crystal & space group & case & functional & E$_{surf}$ [J m⁻²] \\
\hline
Ba$_{8}$In$_{6}$O$_{17}$ & C2/m & (001) facet & DFT-r2SCAN & 0.75 \\